| Formula | System | Functional | Remark | Potential energy (relative to the slab at rest and the projectile far away) [eV] |
|---|---|---|---|---|
| β-Si3N4(0001) with 6.0 OH and 6.0 NH per nm² | one impact of a neutral 50 eV Ar atom, incident along the normal, aimed at a point 0.1 Å from the highest Si atom, on a line that passes 0.96 Å from O 1.2 Å above the top and 1.84 Å from H 1.1 Å above the top, slab at 0 K, at the moment of the greatest force on the projectile | PBEsol on r²SCAN geometries | not checked against measurements; one trajectory, not a mean | 20.56 |